Calculated properties

| Formula | Symmetry | Method | Result |
|---|---|---|---|
| GaAlBAs2P | C2 | PET-OMAD-S (machine-learned potential) | volume 18.6 Å³ per atom |
| YAgIn5 | P4/mmm | DFT-LDA | density of states within about 0.4 eV of the Fermi level 0.432 states/eV per atom |